## ordered SnZr0.5Ti0.5O3 [R3m, no. 160]
PBEsol results
ρ_calc: 5.873 g/cc
average nearest-neighbor distance: 2.005 Å
unit-cell parameter a: 5.713 Å
c-axis lattice parameter: 14.18 Å
mean nearest-neighbour (NN) distance of tin for a coordination number of 3: 2.259 Å

## ordered MgSi0.25Ge0.75N2 [P1, no. 1]
LDA results
ρ_calc: 4.208 g/cc
average nearest-neighbor distance: 1.865 Å
unit-cell parameter a: 5.089 Å
b-axis lattice constant: 5.405 Å
c-axis lattice parameter: 6.531 Å
mean nearest-neighbour (NN) distance of germanium for a coordination number of 4: 1.852 Å

## Zr4S5O3 [Pm]
r2SCAN results
ρ_calc: 4.221 g/cc
average nearest-neighbor distance: 2.285 Å
unit-cell parameter a: 6.799 Å
b-axis lattice constant: 3.462 Å
c-axis lattice parameter: 9.688 Å
conventional unit-cell parameter β: 98.54 °

## B1 indium nitride
PBEsol results
ρ_calc: 8.511 g/cc
mean nearest-neighbour (NN) distance of indium for a coordination number of 6: 2.325 Å
observed: InN (P63mc): density = 6.81 g/cm³ (298 K)

## Al8AsP3Sb4 [R3m]
PBEsol results
ρ_calc: 3.619 g/cc
average nearest-neighbor distance: 2.461 Å
unit-cell parameter a: 8.252 Å
c-axis lattice parameter: 20.32 Å
mean nearest-neighbour (NN) distance of arsenic for a coordination number of 4: 2.502 Å
mean nearest-neighbour (NN) distance of phosphorus for a coordination number of 4: 2.444 Å

## AgCl2Li [Pmmn, no. 59]
PBEsol results
ρ_calc: 4.154 g/cc
average nearest-neighbor distance: 2.568 Å
unit-cell parameter a: 3.707 Å
b-axis lattice constant: 5.266 Å
c-axis lattice parameter: 7.606 Å
mean nearest-neighbour (NN) distance of lithium for a coordination number of 6: 2.586 Å

## AlAs2Ga2P [Imm2, no. 44]
PBEsol results
ρ_calc: 4.397 g/cc
average nearest-neighbor distance: 2.393 Å
mean nearest-neighbour (NN) distance of gallium for a coordination number of 4: 2.424 Å

## Y2GaSc9N12 [C2/m]
PBE results
ρ_calc: 4.735 g/cc
average nearest-neighbor distance: 2.243 Å
unit-cell parameter a: 9.160 Å
b-axis lattice constant: 9.159 Å
c-axis lattice parameter: 7.234 Å
conventional unit-cell parameter β: 108.6 °

## ordered Cu2ZnHf0.5Ti0.5Se4 [C2, no. 5]
PBEsol results
ρ_calc: 5.877 g/cc
average nearest-neighbor distance: 2.407 Å
unit-cell parameter a: 7.914 Å
b-axis lattice constant: 11.21 Å
c-axis lattice parameter: 7.914 Å
conventional unit-cell parameter β: 90.03 °

## AsClGe4S2 [Pm, no. 6]
rev-vdW-DF2 results
ρ_calc: 4.344 g/cc
average nearest-neighbor distance: 2.452 Å
unit-cell parameter a: 4.468 Å
b-axis lattice constant: 3.783 Å
c-axis lattice parameter: 10.52 Å
conventional unit-cell parameter β: 90.84 °

## Mg2Cd3O5 [Cm]
PBEsol results
ρ_calc: 5.393 g/cc
average nearest-neighbor distance: 2.037 Å
unit-cell parameter a: 11.47 Å
b-axis lattice constant: 3.409 Å
c-axis lattice parameter: 8.443 Å
conventional unit-cell parameter β: 119.6 °

## ZrSi2N4 [I-42d]
PBE results
ρ_calc: 4.505 g/cc
average nearest-neighbor distance: 1.799 Å
unit-cell parameter a: 7.150 Å
c-axis lattice parameter: 5.866 Å
mean nearest-neighbour (NN) distance of zirconium for a coordination number of 4: 2.135 Å

## Cd8S3Se5Te4Zn4 [P1, no. 1]
PBEsol results
ρ_calc: 5.532 g/cc
average nearest-neighbor distance: 2.516 Å
unit-cell parameter a: 8.099 Å
b-axis lattice constant: 8.502 Å
c-axis lattice parameter: 10.99 Å
mean nearest-neighbour (NN) distance of selenium for a coordination number of 4: 2.575 Å

## calcium metasilicate [R-3c, no. 167]
PBE results
ρ_calc: 2.705 g/cc
average nearest-neighbor distance: 1.749 Å
unit-cell parameter a: 5.452 Å
c-axis lattice parameter: 16.62 Å
mean nearest-neighbour (NN) distance of silicon for a coordination number of 3: 1.590 Å
observed: CaSiO3 (wollastonite, triclinic, P-1): density = 2.8 g/cm³ (specific gravity)

## Cs2I6PbSn [P4/mmm, no. 123]
PBE results
ρ_calc: 4.378 g/cc
average nearest-neighbor distance: 3.423 Å
unit-cell parameter a: 6.355 Å
c-axis lattice parameter: 12.71 Å
mean nearest-neighbour (NN) distance of iodine for a coordination number of 2: 3.177 Å

## HfO6PbSrZr [I-4, no. 82]
PBEsol results
ρ_calc: 8.034 g/cc
average nearest-neighbor distance: 2.177 Å
unit-cell parameter a: 5.734 Å
c-axis lattice parameter: 8.305 Å
mean nearest-neighbour (NN) distance of strontium for a coordination number of 8: 2.723 Å
mean nearest-neighbour (NN) distance of lead for a coordination number of 8: 2.749 Å

## Al2O6ScTi [R3, no. 146]
PBEsol results
ρ_calc: 4.178 g/cc
average nearest-neighbor distance: 1.908 Å
unit-cell parameter a: 5.018 Å
c-axis lattice parameter: 13.28 Å
mean nearest-neighbour (NN) distance of scandium for a coordination number of 6: 2.116 Å
mean nearest-neighbour (NN) distance of titanium for a coordination number of 6: 2.048 Å

## Mo6AlPt [Pm-3]
PBEsol results
ρ_calc: 10.97 g/cc
average nearest-neighbor distance: 2.514 Å
unit-cell parameter a: 4.943 Å
mean nearest-neighbour (NN) distance of aluminum for a coordination number of 12: 2.754 Å
mean nearest-neighbour (NN) distance of platinum for a coordination number of 12: 2.772 Å

## Br3Cl3Cs2Sn [Fmm2, no. 42]
PBEsol results
ρ_calc: 4.075 g/cc
average nearest-neighbor distance: 2.793 Å
unit-cell parameter a: 10.49 Å
b-axis lattice constant: 10.69 Å
c-axis lattice parameter: 10.63 Å
average distance from Cl to the nearest atom: 2.461 Å

## GdAlO3 [C2/m]
PBEsol results
ρ_calc: 5.984 g/cc
average nearest-neighbor distance: 1.919 Å
unit-cell parameter a: 12.69 Å
b-axis lattice constant: 3.599 Å
c-axis lattice parameter: 5.648 Å
conventional unit-cell parameter β: 92.58 °
observed: GdAlO3 (perovskite, Pnma): density = 7.4 g/cm³ (theoretical full density)

## ordered Al0.5In0.5As0.25Sb0.75 [Cmm2, no. 35]
PBEsol results
ρ_calc: 4.986 g/cc
average nearest-neighbor distance: 2.616 Å
unit-cell parameter a: 8.784 Å
b-axis lattice constant: 8.818 Å
c-axis lattice parameter: 6.224 Å
mean nearest-neighbour (NN) distance of aluminum for a coordination number of 4: 2.635 Å

## Ta3NbSi4C8 [I-4m2]
PBEsol results
ρ_calc: 7.157 g/cc
average nearest-neighbor distance: 1.961 Å
unit-cell parameter a: 6.405 Å
c-axis lattice parameter: 9.550 Å
mean nearest-neighbour (NN) distance of niobium for a coordination number of 4: 2.078 Å
mean nearest-neighbour (NN) distance of tantalum for a coordination number of 4: 2.073 Å

## C2Ge2PbSi2Ta [P2, no. 3]
PBE results
ρ_calc: 6.867 g/cc
average nearest-neighbor distance: 2.161 Å
unit-cell parameter a: 4.903 Å
b-axis lattice constant: 5.441 Å
c-axis lattice parameter: 5.732 Å
conventional unit-cell parameter β: 103.9 °

## Pb5S2Se2Sn3Te4 [P1, no. 1]
PBEsol results
ρ_calc: 7.533 g/cc
average nearest-neighbor distance: 2.980 Å
unit-cell parameter a: 7.548 Å
b-axis lattice constant: 8.717 Å
c-axis lattice parameter: 8.719 Å
mean nearest-neighbour (NN) distance of lead for a coordination number of 6: 3.096 Å